{"compound": "Co3Si", "space_group": "#194", "system": "In_Co center, 1 in 18", "method": "r2SCAN+rVV10", "substitution energy [eV]": 2.0}
{"compound": "BaSr2Zn", "system": "(110) film, about 8 Å thick (on the ordered crystal's own axes), with Ca for the outermost Ba", "method": "HSE06", "remark": "doubtful", "density of states within about 0.2 eV of the Fermi level [states/eV per atom]": 0.960}
{"compound": "YIrBi", "space_group": "#189", "system": "(10-10) face, 19.7 Å film", "method": "MS0", "remark": "doubtful: it includes the strain energy of another functional's geometry", "surface energy [J/m²]": 1.2}
{"compound": "CaYPt4In2", "space_group": "#187", "system": "(11-20) face, 9.1 Å film", "method": "PBEsol", "density of states within about 0.2 eV of the Fermi level [states/eV per atom]": 0.472}